YAG (Al5O12Y3), As_O center by DFT-HSE06 (remark: a charge may not be stable; an unsure finite-size correction; the carriers may be the host's own; the host's gap may be too narrow; not checked against measurements) -> trap level E_t − E_v (7+/5+) 0.12 eV, trap depth E_c − E_t (7+/5+) 6.17 eV
alpha-Al2O3 (R-3c), Au on Al's site, charge +1, spin 1/2, about C1 symmetry, nucleus: O with 3 Al at 1.90 to 2.08 Å and 1 Au at 2.01 Å, 2.01 Å from the atom with the most spin by DFT-HSE06 -> ¹⁷O HFC principal value A_ii (lowest in magnitude) -7.22 MHz, ¹⁷O principal hyperfine coupling constant (middle by magnitude) -7.38 MHz, largest-magnitude principal value of the ¹⁷O hyperfine tensor -25.9 MHz, core-polarisation term of the isotropic ¹⁷O HFCC 4.45 MHz
reaction 1/2 [Cu(Me-amd)]2(g) + Al(CH3)3(g) → Cu(s) + Al(Me-amd)(CH3)2(g) + CH3(g), Me-amd: N,N'-dimethylacetamidinate by r²SCAN+rVV10//rev-vdW-DF2 (remark: this method missed its lab check, putting depositions too far uphill) -> ΔE_rxn (electronic) -0.60 eV, free energy of reaction, ΔG_r, at 200 °C and a partial pressure of 1 bar for each gas -1.05 eV, free energy of reaction, ΔG_r, at 300 °C and a partial pressure of 1 bar for each gas -1.13 eV, free energy of reaction, ΔG_r, at 400 °C and a partial pressure of 1 bar for each gas -1.21 eV
4H-CSi (No. 186), Mg_Si–B_Si, on two quasi-cubic Si lattice sites, total spin moment 2 μB in the +1 charge state and 3 μB in the 0 charge state by DFT-HSE06 (remark: the spin is unsure; a lower electronic state was found; such energies were too low in their lab check) -> vertical transition energy for radiative electron capture, initial charge state +1 0.69 eV, vertical photoionization energy for hole emission from charge state +1 2.45 eV
beta-N4Si3, Mg_Si–Mg_Si, defect charge of -2 by DFT-r2SCAN (remark: such values missed their lab check) -> defect-induced change in the 1s binding energy of one nitrogen atom 1.4 Å from the center of the defect (initial-state model, relative to the perfect crystal) -0.08 eV, defect-induced change in the 1s binding energy of one nitrogen atom 2.0 Å from the center of the defect (initial-state model, relative to the perfect crystal) -2.40 eV, average initial-state N 1s core-level shift (CLS, binding-energy scale) from pristine bulk for 2 atoms in the shell 2.6 Å from the defect center, lower in value of the shell's 2 environments -2.61 eV, N 1s BE(defective) − BE(pristine), initial state only, single atom, higher-valued of 2 kinds of site at 2.6 Å from the defect centre 2.22 eV, nitrogen 1s initial-state core-level shift (CLS) in binding energy with respect to the pristine crystal, for the one atom with the lower value among 2 inequivalent types 3.0 Å from the center of the defect -2.57 eV, N 1s BE(defective) − BE(pristine), initial state only, single atom, higher-valued of 2 kinds of site at 3.0 Å from the defect centre -2.42 eV
gas-phase dissociative ionization e⁻ + SbMe2(tBu) → SbMe2⁺ + tBu + 2 e⁻ by B2GP-PLYP-D3(BJ)//ωB97X-D3(BJ) (remark: not checked against measurements) -> thermochemical reaction threshold ΔE(0 K) 9.63 eV
hafnium zirconium oxide (HfZrO4) (No. 7), W_Hf–C_O, polar orthorhombic phase, Hf and Zr in alternate (001) planes, charge 0, on the O site with 2 Hf at 2.04 to 2.13 Å and 1 Zr at 2.17 Å, atom: W with 1 C at 1.78 Å and 6 O at 2.03 to 2.44 Å, part of the defect by r²SCAN ΔSCF (remark: such values missed their lab check, which had only other elements) -> ΔE_B(W 4f) relative to W_Hf (q = +2) -2.90 eV, W 4f initial-state CLS vs. W_Hf (q = +2) -2.86 eV, core-hole screening contribution to the W 4f binding-energy shift with respect to substitutional W_Hf with charge +2 -0.04 eV
InAl3P4 (P-43m), W on Al's site, an ordered alloy by DD-RSH-CAM -> d_min(W–P), q = -1 2.44 Å, displacement of W from the lattice site in charge state -1 0.01 Å
amorphous HfO2 with 6.7 F atoms/nm², surface Hf atom (bonded to 5 O and F, and to Cl of the adsorbate; 3.4 Å below the adsorbate-free surface's top heavy atom) beside intact adsorbed SiMe3Cl, adsorbed at a surface density of 0.84 × 10¹⁴ per cm² by HSE06 ΔSCF on r²SCAN+rVV10 geometries (remark: its lab check passed, but had no case like this; one small patch, and a learned potential made the glass; the surface is metastable, as it has a lower form; its calibration, in a metal, may not carry over; less sure for a transition metal in a compound) -> Hf 4f7/2 core-level binding energy (CLBE, from the surface's pre-adsorption vacuum level, aligned to one measured peak) 22.60 eV
bare Ru(0001) surface, C atom (bonded to O and Cr, and to 3 Ru of the surface; one of 3 alike) of intact adsorbed Cr(CO)6, adsorbed at a surface density of 0.99 × 10¹⁴ per cm² by PBEsol ΔSCF on r²SCAN+rVV10 geometries (remark: its lab check passed, but had no case like this; at best metastable, as a reacted form is lower) -> C 1s binding energy (referenced to the Fermi level, calibrated to one measured line) 285.45 eV
SiHI3* scission to SiHI2* + I* over Ni-terminated δ-phase Ni2Si (100) (lattice axes b < a < c) carrying 2.9 preadsorbed PF3 per nm², simulation cell of 1.05 nm² in the surface plane by r²SCAN+rVV10//rev-vdW-DF2 (remark: the same calculation in rev-vdW-DF2 missed its lab check on clean surfaces' barriers; the layer rearranges into a higher form than its reference, and a lower one may exist) -> reverse E_a relative to isolated adsorbed products 1.33 eV, E_a,app (from the gas-phase reactant) -2.23 eV
model of the nitrided Si(001)–SiO2 interface, O atom (bonded to 1 P at 1.63 Å and 1 Si at 1.64 Å with an angle of 135°; bonded to the added P; 5.6 Å into the amorphous SiO2 from the other interface) at a Si dangling bond (backed by three O) with P in place of the Si (charge 0; 5.9 Å into the amorphous SiO2 from the interface) in a stack by r²SCAN ΔSCF on HSE06 geometries (remark: atoms' shifts narrowly missed their lab check; one small model of the interface) -> O 1s core-level shift relative to the same atom in the defect-free structure 0.00 eV
polar orthorhombic (Pca21) Hf0.5Zr0.5O2 with Ca on 3.12% of the cation sites and Ta on 6.25% of the cation sites, fully relaxed, single Zr15Hf14Ta2CaO64 SQS by r²SCAN+rVV10 -> mean Z* of Ta 6.24 e, mean Z* of Hf 5.26 e, mean Z* of Zr 5.33 e, mean Z* of Ca 2.58 e, mean Z* of O -2.64 e
bare Ni(111), ordered monolayer of the thiol C12H10S (R-SH → RS* + ½ H2, R = biphenyl-4-yl), 3.85 molecules per nm², 2 per cell by optB88-vdW on rev-vdW-DF2 geometries (remark: this kind of calculation missed its lab check; such changes were mostly too negative; noisy by about 0.05 eV) -> coating-induced work function change -1.45 eV
non-crystalline In-Zn oxide of metal composition In:Zn = 5:1, Zn atom (bonded to 4 O; to 5 O without the defect; 2.22 Å from the defect) at an O vacancy (charge 0; the missing O was bonded to 2 In and 1 Zn; nearest metals In at 1.2 Å, In at 2.1 Å, Zn at 2.2 Å, Zn at 3.1 Å and In at 3.4 Å) by DFT-r2SCAN (remark: not checked against measurements; a learned potential made the glass; with the core hole its sign may differ) -> initial-state Zn 1s binding energy relative to the average for zinc in the defect-free film 0.84 eV, ΔE_B(Zn 1s, initial state) with respect to the same site in the defect-free cell 1.01 eV
zinc telluride (ZnTe) (No. 216), Sn_Te center, charge -2, defect conc. 1E20 cm-3, w/o free-carrier scattering by r²SCAN + T-matrix and Boltzmann transport (remark: this method missed its lab check on dopants that give free carriers; the defect's scattering is probably a little low; the change in the bonds probably reaches beyond the atoms calculated) -> κ_ph at 300 K for a 20 nm phonon-boundary scattering length 2.44 W/(m·K), κ_ph at 300 K for a 100 nm phonon-boundary scattering length 4.97 W/(m·K), κ_ph at 300 K for a 1000 nm phonon-boundary scattering length 9.75 W/(m·K)